First-principles data

[HSE06 on r²SCAN geometries] low-density non-crystalline InGaZnO4 (mass density 5.53 g/cm³), O atom (bonded to 1 In and 3 Zn at 1.92 to 2.13 Å), non-defective cell, melt-quench realization 1 (remark: such values missed their lab check; a learned potential made the glass): NQCC C_Q for ¹⁷O = -3.44 MHz
[LAK on r²SCAN geometries] amorphous In-Ga-O with In:Ga = 1:2, O atom (bonded to 1 In and 2 Ga; 3.78 Å from the defect) at interstitial H (charge -1; as a hydroxyl; nearest metals Ga at 2.5 Å, In at 2.6 Å, Ga at 2.6 Å, In at 2.8 Å and Ga at 2.9 Å) (remark: such values missed their lab check; a learned potential made the glass; metals trap two of the electrons, and in HSE06 such forms are almost never as stable as charge +1; includes a lasting rearrangement of the glass): NQCC C_Q for ¹⁷O = 5.91 MHz
[HSE06 on r²SCAN geometries] amorphous mixed oxide of indium, gallium and zinc in the atomic proportions 3:1:1, O atom (bonded to 2 In and 2 Zn; 3.07 Å from the defect) at interstitial H (charge +1; as a hydroxyl; nearest metals In at 2.5 Å, Zn at 2.6 Å, In at 2.8 Å, In at 2.8 Å and Zn at 2.8 Å) (remark: such values missed their lab check; a learned potential made the glass; includes a lasting rearrangement of the glass): NQCC C_Q for ¹⁷O = 3.57 MHz
[LAK on r²SCAN geometries] amorphous mixed oxide of indium, gallium and zinc in the atomic proportions 5:1:6, O atom (bonded to 1 In, 1 Ga and 2 Zn; 2.85 Å from the defect) at interstitial H (charge +1; as a hydroxyl; nearest metals Zn at 2.6 Å, Ga at 2.7 Å, Zn at 2.8 Å, Zn at 2.8 Å and In at 2.9 Å) (remark: such values missed their lab check; a learned potential made the glass): NQCC C_Q for ¹⁷O = 2.08 MHz
[HSE06 on r²SCAN geometries] amorphous mixed oxide of indium, gallium and zinc in the atomic proportions 4:2:3, O atom (bonded to 2 In and 2 Ga; 3.67 Å from the defect) at interstitial H (charge -1; as a hydroxyl; nearest metals Zn at 2.3 Å, Zn at 2.5 Å, Zn at 2.7 Å, In at 2.7 Å and In at 2.8 Å) (remark: such values missed their lab check; a learned potential made the glass; it may ionize in a larger cell; metals trap two of the electrons, and in HSE06 such forms are almost never as stable as charge +1; the sign means little, as η is near 1): NQCC C_Q for ¹⁷O = 2.60 MHz
[r2SCAN meta-GGA] amorphous In2O3 (a-In2O3), O atom (bonded to 3 In at 2.05 to 2.11 Å), non-defective cell, melt-quench realization 2 (remark: such values missed their lab check; a learned potential made the glass): NQCC C_Q for ¹⁷O = 4.96 MHz, ηQ = 0.59
[HSE06 on r²SCAN geometries] amorphous In-Zn oxide (In:Zn = 5:1), O atom (bonded to 3 In and 1 Zn; 3.76 Å from the defect) at an O vacancy (charge +2; the missing O was bonded to 2 In and 1 Zn; nearest metals In at 1.9 Å, Zn at 2.0 Å, In at 2.2 Å, In at 3.0 Å and In at 3.2 Å) (remark: such values missed their lab check; a learned potential made the glass; the structure isn't a minimum in HSE06): NQCC C_Q for ¹⁷O = 1.88 MHz
[LAK on r²SCAN geometries] amorphous mixed oxide of indium, gallium and zinc in the atomic proportions 2:2:1, O atom (bonded to 3 In and 1 Ga; 3.96 Å from the defect) at interstitial H (charge +1; as a hydroxyl; nearest metals In at 2.6 Å, In at 2.8 Å, In at 2.9 Å, In at 3.0 Å and Ga at 3.1 Å) (remark: such values missed their lab check; a learned potential made the glass): NQCC C_Q for ¹⁷O = 3.17 MHz